DFT results

[r2SCAN on r2SCAN+rVV10 geometries] Pt(111), with a quarter layer of O in fcc hollows (2×2), surface Pt atom (bonded to 9 Pt, and to Ru of the adsorbate; 0.8 Å below the adsorbate-free surface's top heavy atom) beside the adsorbed product of the step RuCp2 → C10H9Ru* + H* (RuCp2 dissociates at a C-H bond of a ring), coverage 0.94 per nm² (remark: the program warned about the relaxation's electronic state; the product may have lower forms): Bader charge of Pt (ground state) = -0.03 e, Bader charge of Pt (with the core hole, counting its charge) = 0.02 e